Calculated properties

TiRhAs [P31m], W substituting for Ti, 1 in 9 by r2SCAN+rVV10 (remark: doubtful: it includes the strain energy of another functional's geometry) -> substitution energy 2.72 eV
Nb6CrGa2 [P31m], Cd substituting for Ga, 1 in 6 by OFR2 (remark: doubtful: it includes the strain energy of another functional's geometry) -> substitution energy 2.10 eV
rock salt ScS, niobium on the scandium site (Nb_{Sc}), 1 out of 16 by SOGGA (remark: doubtful) -> substitution energy 2.63 eV
HgLiCsTe2 [I-4m2], manganese on the lithium site (Mn_{Li}), 1 out of 5 by PET-OMat-S (machine-learned potential) -> substitution energy 1.89 eV
Y8SiAs4S3 [R-3m], bismuth on the arsenic site (Bi_{As}) (site 1 of 2), 1 out of 8 by r2SCAN+D3(BJ) -> substitution energy 1.95 eV
SnMo3Nb3Ge [R3], indium on the tin site (In_{Sn}), 1 out of 4 by r2SCAN+SOC -> substitution energy 0.56 eV
fluorite-type PtAl2 [Fm-3m], V substituting for Pt, 1 in 8 by HSE -> substitution energy 4.21 eV
Cu3Au-type Pt3Cr, arsenic on the chromium site (As_{Cr}), 1 out of 8 by GGA-PBEsol (remark: doubtful) -> substitution energy 1.16 eV
PbK2O3 [Cmc2_1], bismuth on the lead site (Bi_{Pb}), 1 out of 6 by GGA-PBEsol -> substitution energy -0.10 eV
NaSe [P6_3/mmc], chlorine on the selenium site (Cl_{Se}), 1 out of 16 by SevenNet-0 (machine-learned potential) -> substitution energy -1.64 eV
In6NP5 [P3m1], silicon on the nitrogen site (Si_{N}), 1 out of 4 by r2SCAN+D3(BJ) -> substitution energy 0.07 eV
CuAl2-type NiTa2, lithium on the nickel site (Li_{Ni}), 1 out of 8 by GGA-PBEsol -> substitution energy 2.53 eV
Y2Pt3AlGe4 [P-4m2], In substituting for Ge (site 3 of 3), 1 in 16 by r2SCAN+SOC (remark: doubtful: it includes the strain energy of another functional's geometry) -> substitution energy 0.83 eV
AlGa2PSb2 [Cm], arsenic on the antimony site (As_{Sb}), 1 out of 10 by HSE (remark: doubtful: it includes the strain energy of another functional's geometry) -> substitution energy -0.47 eV
Cr3Si-type Mo3Si, tantalum on the molybdenum site (Ta_{Mo}), 1 out of 24 by GGA-PBEsol -> substitution energy -0.24 eV
Pb7S3Se4 [Cm], chlorine on the selenium site (Cl_{Se}) (site 1 of 4), 1 out of 12 by HSE (remark: doubtful: it includes the strain energy of another functional's geometry) -> substitution energy -0.09 eV